DFT results

- TiSi2 in Fddd, interstitial P, another low site, P takes a site of Si and pushes that atom out, P next to 5 Ti and 6 Si, host Si displaced off the lattice sites, 0.00 Å from the nearest ideal Si site: r2SCAN meta-GGA Bader charge on P -1.12 e, Bader atomic volume of phosphorus 18.2 Å^3
- single hydrogen atom at an oxygen vacancy site in amorphous Al-Sn-Zn oxide, cation ratio Al:Sn:Zn = 1:2:4, mean over sites, EF = Ec, versus ½O2 and ½H2: r2SCAN meta-GGA (remark: a learned potential made the glass; not checked against measurements) ΔEf (charge +1) 2.90 eV
- reaction Co(iPr-amd)2* → Co(CH3CH(CH3)NC(CH2)NCH(CH3)CH3)(iPr-amd)* + H* on Si-terminated CoSi2(111) precovered with 0.7 iPr-amd per nm², 1.49 nm² cell, iPr-amd: N,N'-diisopropylacetamidinate: harmonic transition-state theory on r²SCAN+rVV10//rev-vdW-DF2 (remark: the same calculation in rev-vdW-DF2 missed its lab check on clean surfaces' barriers; the barrier may be far too high, as the path may not begin at the reactant's lowest pose; may be too fast, as any rise to the separated fragments isn't counted; may be bound too weakly, as this method favours another spin) base-10 logarithm of the forward reaction rate constant in s⁻¹ at 200 °C -0.3, base-10 logarithm of the forward reaction rate constant in s⁻¹ at 300 °C 2.8, base-10 logarithm of the forward reaction rate constant in s⁻¹ at 400 °C 5.0, log10(reaction probability per collision from the gas) at 300 °C, site blocking by the layer ignored -8.1
- AlH(CH3)(ads) on Al3Ta(110) (Al-term., 8.6 CH3O/nm² preadsorbed), surface cell area 1.4 nm²: rev-vdW-DF2 (remark: the surface itself rearranges; the layer rearranges into a lower form than its reference; an adsorbed state may be short-lived; the layer has a lower arrangement that the search missed) total net Bader charge summed over the adsorbate atoms -0.58 e, change in surface work function after adsorption 0.08 eV, ω_max of the adsorbate (harmonic) 3035 1/cm
- amorphous 1:3:2 indium-gallium-zinc oxide, O atom (of a hydroxyl; neighbours Ga at 1.88 Å (which has 5 O), Zn at 2.10 Å (5 O); H at 0.971 Å; 0.97 Å from the defect) at an O vacancy holding two H (charge +2; as one H on metal and a hydroxyl; the missing O was bonded to 1 Ga and 3 Zn; nearest metals Zn at 1.8 Å, Zn at 1.9 Å, Ga at 2.2 Å, Zn at 2.9 Å and Ga at 3.3 Å): LAK on r²SCAN geometries (remark: such values missed their lab check; a learned potential made the glass) C_Q (e²qQ/h) of ¹⁷O -6.72 MHz, asymmetry parameter of the nuclear quadrupole interaction 0.69
- the reaction Al(CH3CH(CH2)CH3)3(g) + 1/3 [CuCl]3(g) → Cu(s) + Al(CH3CH(CH2)CH3)2Cl(g) + CH3C(CH2)CH3(g) + 1/2 H2(g): RPBE//rev-vdW-DF2 (remark: this method missed its lab check, putting depositions too far uphill) ΔE_rxn (electronic) -0.73 eV, ΔG at 200 °C with each gas at 1 bar -1.70 eV, ΔG at 300 °C with each gas at 1 bar -1.88 eV, ΔG at 400 °C with each gas at 1 bar -2.05 eV
- amorphous 3:1:1 indium-gallium-zinc oxide, In atom (bonded to 5 O; 2.29 Å from the defect) at an O vacancy holding one H (charge +1; as H on metal; the missing O was bonded to 2 In and 2 Zn; nearest metals Zn at 1.5 Å, In at 2.2 Å, In at 2.3 Å, Zn at 2.3 Å and Zn at 3.4 Å): r2SCAN meta-GGA (remark: not checked against measurements; a learned potential made the glass; without the cell's charged background, about 0.2 eV higher per unit of positive charge; with the core hole its sign may differ) In 1s BE shift (initial state only) vs. mean In BE of the defect-free film -0.19 eV, initial-state In 1s core-level shift (CLS) from the same atom's binding energy in the pristine structure -0.36 eV
- the reaction Ir(EtCp)(cod)* → Ir(cyclo[C(CHCH3)CHCHCHCH])(cod)* + H* on Ir(111) precovered with 3.7 CO per nm², 1.61 nm² cell, cod: 1,5-cyclooctadiene: harmonic transition-state theory on optB88-vdW//rev-vdW-DF2 (remark: the same calculation in rev-vdW-DF2 missed its lab check on clean surfaces' barriers; any barrier to entering the layer is left out; may be too fast, as any rise to the separated fragments isn't counted) log10(reaction probability per collision from the gas) at 300 °C, site blocking by the layer ignored 0.0
- rutile GeO2, silver at the germanium position, spin magnetic moments of 1 and 2 μB in charge states 0 and -1, respectively: HISS (remark: from an extrapolated curve; such barriers missed their lab check, and real ones can be far lower) hole capture barrier Eb (classical, CCD, initial charge state q = -1) 0.17 eV
- InAs(111)B-2×2 free of foreign adsorbates, reaction AsH2C(CH3)3(g) → AsHC(CH3)3* + H* (dissociative adsorption) at two atoms of one trimer (bare As and bare As), 1.92 nm² surface cell: r²SCAN+rVV10 d(As-As) of the new bond, product 2.44 Å, new H-As bond length in the product 1.53 Å
- m-ZrO2, arsenic at the oxygen position, Wyckoff position 4e, coordinated by 3 Zr and 1 O at an average distance of 2.21 Å: r²SCAN with HSE06 band edges (remark: an unsure finite-size correction; the host's gap may be too narrow; this method missed its lab check) ε(+5/+7) − Ev 1.04 eV, Ec − ε(+5/+7) 4.17 eV
- amorphous 2:3:1 indium-gallium-zinc oxide, Ga atom (with a share of the trapped electrons; neighbours O at 1.87, 1.91 and 1.94 Å; nearest metal Ga at 2.39 Å; 4.64 Å from the defect) at interstitial H (charge -1; as a hydroxyl; nearest metals Ga at 2.3 Å, Zn at 2.5 Å, In at 2.6 Å, Ga at 3.1 Å and In at 3.1 Å): LAK ΔSCF on r²SCAN geometries (remark: not checked against measurements; a learned potential made the glass; metals trap two of the electrons, and in HSE06 such forms are almost never as stable as charge +1; includes a lasting rearrangement of the glass; without the cell's charged background, about 0.2 eV higher per unit of positive charge) Ga 2p core-level binding energy shift relative to the Ga average in the defect-free film -0.29 eV
- O interstitial in amorphous In-Ga-O (In:Ga = 1:2), mean across sites: HISS + transition-state theory with r²SCAN prefactors (remark: a learned potential made the glass; not checked against measurements; it may sooner change its charge at most sites; a lower hop is often missed) log10 of the per-second rate at which the O–O bond moves to another pair of O by its lowest-barrier path, charge state 0, at 100 °C -11.6, log10 of the per-second rate at which the O–O bond moves to another pair of O by its lowest-barrier path, charge state 0, at 250 °C -4.5, log10 of the per-second rate at which the O–O bond moves to another pair of O by its lowest-barrier path, charge state 0, at 400 °C -0.5
- rutile SnO2 in P42/mnm, Ni on Sn's site, net spin 1 μB at charge +1 and 0 μB at charge 0: HSE06 hybrid DFT (remark: such values missed their lab check) effective phonon energy ħΩ in charge state +1, along the +1/0 configuration coordinate 27 meV, energy released on relaxing charge state 0 from the equilibrium geometry of charge state +1 to its own 1.08 eV, HR factor, q = 0, starting at the q = +1 geometry 28, effective phonon energy ħΩ in charge state 0, along the +1/0 configuration coordinate 32 meV, FWHM at 0 K of the luminescence from electron capture by a centre of charge +1 0.50 eV
- amorphous 4:1:1 indium-gallium-zinc oxide, In atom (bonded to 6 O; 3.66 Å from the defect) at an O vacancy holding one H (charge -1; as H on metal; the missing O was bonded to 4 In; nearest metals In at 1.6 Å, In at 2.0 Å, In at 2.3 Å, In at 2.7 Å and In at 3.8 Å): HSE06 on r²SCAN geometries (remark: such values missed their lab check, which had only other elements; a learned potential made the glass; it may ionize in a larger cell; metals trap two of the electrons, and in HSE06 such forms are almost never as stable as charge +1) ¹¹⁵In quadrupolar coupling constant C_Q 155 MHz
- amorphous SiO2 slab bearing 4.1 OH per square nanometer of surface, band of the Hf-O stretch of OH bonded to Hf (mixed with the motion of the slab's own bonds; the higher in wavenumber of 2 such; one mode per cell) at the reacting site before the step O-H* + O-Hf(OH)3* → (O)2Hf(OH)2* + H2O (earlier: HfCl4 binds at O-H and loses Cl as HCl, then H2O replaces the grafted group's Cl with OH, releasing HCl (three times)), cell area 1.5 nm²: r²SCAN+rVV10 (remark: one small patch, and a learned potential made the glass) avg. bond length (stretching bonds) 1.918 Å, interatomic force constant along the bond axis, from the Cartesian Hessian 25.4 eV/Å²
- ordered Mg0.5Zn0.5O in Pmc21, germanium at the magnesium position, ordered structure, atoms exchanged with the bulk elements: r²SCAN with HSE06 band edges (remark: not checked against measurements) defect formation energy E^f for a mid-gap Fermi level 1.69 eV, lowest-formation-energy charge state at midgap 2 e
- OH-covered amorphous HfO2 (6.7 nm⁻²) whose OH was then replaced by Cl at 1.7 nm⁻², recoil ejection of HfCl from the surface, outward-normal kick to the whole HfCl group incl. shared ligands, 6 Hf-O and 1 Cl-Hf bonds to the surface, Hf 3.57 Å below the highest atom, 1.19 nm² cell, 0 K: r2SCAN meta-GGA (remark: not checked against measurements; a learned potential made the glass) frozen-fragment dissociation energy for loss of neutral HfCl 22.00 eV
- an N dangling bond (backed by two Si) with S in place of the N near the interface of Si3N4 on the polar faces of GaN, 5.4 Å into the amorphous Si3N4 from interface 1, the Ga face, (0001), of GaN against Si3N4: r2SCAN meta-GGA (remark: one site in one model; one charge is only metastable; the glass itself may hold the carrier; the same calculation in HSE06 missed its lab check) thermodynamic charge transition level ε(+1/0) referenced to the GaN valence band maximum 0.34 eV
- intact H2 molecule in the interstitial space of amorphous In–Ga–Zn oxide (In/Ga/Zn = 4/2/3), averaged over void-adjacent sites: HSE06 hybrid DFT (remark: a learned potential made the glass; not checked against measurements) minimum activation energy for a single H2 diffusion jump in the 0 charge state 1.32 eV
- O vacancy in the near-interface region of amorphous Al2O3 on a single MoS2 layer, a-Al2O3 side, 6.3 Å from interface 2, site with 3 Al nearest neighbors: r²SCAN+rVV10 (remark: one site in one model; includes a wider rearrangement of the stack; not converged with the cell's size; an unsure charge correction; a lower structure may be missing; the same calculation in HSE06 missed its lab check) U_eff (q = +1) -2.50 eV
- amorphous In-Zn oxide (In:Zn = 2:1), O vacancy holding two H (charge +2): r2SCAN meta-GGA (remark: not checked against measurements; a learned potential made the glass; with the core hole its sign may differ; some sites include a lasting rearrangement of the glass) 1σ of ΔEB(O 1s, initial state) over 8 sites, each averaged over O within 4 Å of the defect except hydroxyl O, referenced to those atoms without the defect 0.05 eV
- β-SiC, carbon self-interstitial, spin magnetic moments of 1 and 2 μB in charge states +1 and 0, respectively: HSE06 hybrid DFT (remark: the spin is unsure; such values missed their lab check) energy released on relaxing charge state +1 from the equilibrium geometry of charge state 0 to its own 0.53 eV, HR factor, q = +1, starting at the q = 0 geometry 7.9, effective phonon energy ħΩ in charge state +1, along the +1/0 configuration coordinate 62 meV, energy released on relaxing charge state 0 from the equilibrium geometry of charge state +1 to its own 0.53 eV, HR factor, q = 0, starting at the q = +1 geometry 7.9, effective phonon energy ħΩ in charge state 0, along the +1/0 configuration coordinate 62 meV
- the reaction SiCl4* → SiCl3* + Cl* on Si-terminated tetragonal WSi2(112) precovered with 6.4 Br per nm², 1.24 nm² cell: r²SCAN+rVV10//rev-vdW-DF2 (remark: the same calculation in rev-vdW-DF2 missed its lab check on clean surfaces' barriers; the layer has a lower arrangement that the search missed; the surface itself rearranges; counts from the reactant's rearranged layer; the top may be too high, as its layer is in a higher form than the reactant's; the clean surface's value is doubtful; it binds differently on the clean surface) coverage-induced shift of the transition-state energy from its clean-surface value, both relative to the gas phase 1.51 eV